First-principles data

With r2SCAN, we obtain for an O atom (bonded to 2 In and 1 Zn; 3.23 Å from the defect) at interstitial H (charge -1; as H on metal; nearest metals Zn at 1.7 Å, In at 1.9 Å, Zn at 2.6 Å, Zn at 2.8 Å and Zn at 3.2 Å) in amorphous In-Zn oxide (In:Zn = 1:3) (remark: such values missed their lab check; a learned potential made the glass; usually not the lowest form at this charge) a ¹⁷O QCC (C_Q) of 3.30 MHz and an EFG asymmetry parameter η of 0.19.

Calculations on an O atom (bonded to 1 In, 1 Ga and 2 Zn; 3.22 Å from the defect) at an O vacancy holding one H (charge +1; as H on metal; the missing O was bonded to 1 In, 1 Ga and 1 Zn; nearest metals Ga at 1.7 Å, Zn at 2.1 Å, In at 2.3 Å, Zn at 2.8 Å and Zn at 3.0 Å) in a-InGaZnO₄ with r2SCAN (remark: such values missed their lab check; a learned potential made the glass) yield a ¹⁷O QCC (C_Q) of 1.79 MHz and an EFG asymmetry parameter η of 0.34.

With LAK on r2SCAN geometries, we obtain for an O atom (bonded to 2 In and 2 Zn; 3.85 Å from the defect) at an O vacancy (charge +2; the missing O was bonded to 2 In, 1 Ga and 1 Zn; nearest metals Zn at 1.9 Å, Ga at 2.0 Å, In at 2.4 Å, In at 2.6 Å and Ga at 3.3 Å) in a-InGaZnO (In:Ga:Zn = 2:1:2) (remark: such values missed their lab check; a learned potential made the glass) a ¹⁷O QCC (C_Q) of 2.77 MHz.

With HSE06 on r2SCAN geometries, we obtain for an O atom (bonded to 2 In and 1 Ga; 3.42 Å from the defect) at an O vacancy (charge +2; the missing O was bonded to 2 In and 1 Ga; nearest metals In at 2.2 Å, In at 2.2 Å, Ga at 2.3 Å, Ga at 3.5 Å and Ga at 3.5 Å) in indium gallium oxide (amorphous, 1 In per 1 Ga) (remark: such values missed their lab check; a learned potential made the glass) a ¹⁷O QCC (C_Q) of 5.88 MHz.